Computed values

alpha-Al₂O₃ [No. 167], vacant Al site adjacent to Al-site Ge, charge -1, spin 1/2, about C1 symmetry, nucleus: Al with 6 O at 1.84 to 1.99 Å, 1.99 Å from the atom with the most spin
functional: DD-PBE0 on HSE06 geometries
²⁷Al C_Q: 4.91 MHz
net spin within the atom's Voronoi cell: -0.006 electrons

AlN, interstitial H, charge 0, spin 1/2, about C3v symmetry, nucleus: Al with 4 N at 1.89 to 1.90 Å, 2.45 Å from the atom with the most spin, mean of 3 alike
functional: r2SCAN on HSE06 geometries
remark: this charge is never the stable one
²⁷Al C_Q: 1.38 MHz
net spin within the atom's Voronoi cell: -0.001 electrons